With PBEsol on rescaled r2SCAN geometries, we obtain for an unsupported nanowire of diameter 0.42 nm with its axis along [100], made of zirconium disilicide in Cmcm (wire stoichiometry ZrSi2, 3-atom 1D unit cell, alternative spin state, summed moment 0.45 μB/cell, max. local moment 0.43 μB) an energy per 3-atom cell above the magnetic state with local moments of up to 0.7 μB totaling 0.71 μB of 0.011 eV.